| Formula | Case | Method | Remark | Bader charge of the attacked B [e] | Bader charge of the leaving N [e] |
|---|---|---|---|---|---|
| amorphous SiBCN with 8 at.% H (Si₂₈B₂₄N₅₄C₈H₁₀ model) | reaction B-N + HF → B-F + H-N of one molecule with one B-N bond, at one 1.51 Å bond picked as typical, with the attacked B bonded to 2 N and 1 C, and the leaving N to 1 B and 2 Si at angles of 124° and 140° to the bond, before the molecule comes | r2SCAN+rVV10 | the glass is a bond-switching model | 2.16 | -2.26 |